When geikielite (magnesium titanium trioxide) is calculated with HSE03, the calculated E<sub>g</sub>^dir is 5.075 eV. In the lab, MgTiO3 (R-3) shows a band gap of 3.7 eV (298 K).